Computed values

trigonal Ba3Pd2Ag2Zn4 (No. 164)
functional: r2SCAN
mean atoms-in-molecules (AIM) basin volume for Ba: 28.5 Å³
mean atoms-in-molecules (AIM) basin volume for Pd: 30.4 Å³
mean atoms-in-molecules (AIM) basin volume for Ag: 28.8 Å³
mean atoms-in-molecules (AIM) basin volume for Zn: 21.8 Å³

tetragonal Ca2Au5Ga2 (No. 123)
functional: r2SCAN
mean atoms-in-molecules (AIM) basin volume for Ca: 13.3 Å³
mean atoms-in-molecules (AIM) basin volume for Au: 24.1 Å³
mean atoms-in-molecules (AIM) basin volume for Ga: 16.7 Å³

PdPtGa (Pnma)
functional: r2SCAN
mean atoms-in-molecules (AIM) basin volume for Pd: 15.6 Å³
mean atoms-in-molecules (AIM) basin volume for Pt: 18.2 Å³
mean atoms-in-molecules (AIM) basin volume for Ga: 10.6 Å³

CsKO (R3m)
functional: r2SCAN+rVV10
mean atoms-in-molecules (AIM) basin volume for Cs: 38.1 Å³
mean atoms-in-molecules (AIM) basin volume for K: 21.6 Å³
mean atoms-in-molecules (AIM) basin volume for O: 20.9 Å³

monoclinic Ce2Ti2SiO9 (No. 12)
functional: r2SCAN+U
mean atoms-in-molecules (AIM) basin volume for Ce: 17.6 Å³
mean atoms-in-molecules (AIM) basin volume for Ti: 6.8 Å³
mean atoms-in-molecules (AIM) basin volume for Si: 2.7 Å³
mean atoms-in-molecules (AIM) basin volume for O: 13.4 Å³

rhombohedral Li4Sn3S8 (No. 166)
functional: r2SCAN
mean atoms-in-molecules (AIM) basin volume for Li: 3.8 Å³
mean atoms-in-molecules (AIM) basin volume for Sn: 14.3 Å³
mean atoms-in-molecules (AIM) basin volume for S: 30.8 Å³

orthorhombic CaIrGa2Al2 (No. 51)
functional: r2SCAN
mean atoms-in-molecules (AIM) basin volume for Ca: 13.9 Å³
mean atoms-in-molecules (AIM) basin volume for Ir: 32.8 Å³
mean atoms-in-molecules (AIM) basin volume for Ga: 21.3 Å³
mean atoms-in-molecules (AIM) basin volume for Al: 10.3 Å³

In5Np2Cl12 (C2/m)
functional: r2SCAN+U
mean atoms-in-molecules (AIM) basin volume for In: 28.7 Å³
mean atoms-in-molecules (AIM) basin volume for Np: 20.4 Å³
mean atoms-in-molecules (AIM) basin volume for Cl: 30.4 Å³